Computed values

| crystal | space group | case | method | remark | result |
|---|---|---|---|---|---|
| transition state of the gas-phase addition Nb((CH3)3CN)(N(CH3)2)3 + SiH4 → NbH(SiH3NC(CH3)3)(N(CH3)2)3 | - | singlet path | ωB97X-D3(BJ) | - | imag. freq. (abs. value) 229 cm-1; Nb–Si distance for the extra bond between the two reactants 2.88 Å; Mayer bond order of the additional Nb–Si bond between the two reactants 0.26; q$_{Hirshfeld}$ (first reactant fragment) 0.25 e |
| borophosphosilicate glass with three B and two P to 14 Si (modelled as Si28B6P4O75) | - | reaction P=O + H2O → P(OH)-OH of one molecule with one P=O bond, at one 1.46 Å bond picked for a low transition state, with the attacked P bonded to 4 O, and the double bond's O to 1 P | r²SCAN+rVV10 | this method missed its lab check on reaction energies; the glass is a bond-switching model; other bonds change too | reaction energy ΔE referenced to the isolated molecule and the bare glass, negative if favorable -0.10 eV |
| 4H-SiC | P6$_3$mc | boron–carbon complex (B$_\text{Si}$–C$_\text{i}$), 4H polytype, charge 0, spin 1/2, on the hexagonal site of Si, about Cs symmetry, nucleus: Si with 4 C at 1.87 to 1.94 Å, 2.94 Å from the atom with the most spin, mean of 2 alike | PBEsol on HSE06 geometries | the isotropic part lacks core polarization | isotropic part of the ²⁹Si hyperfine tensor -82.7 MHz; anisotropic ²⁹Si hyperfine constant b (A∥ = a + 2b) -5.27 MHz |
| I atom loss from gaseous CFBr$_2$I to form CFBr$_2$ | - | - | PBE0-D3(BJ)//ωB97X-D3(BJ) | not checked against measurements | bond dissociation energy (BDE) at 0 K 1.78 eV |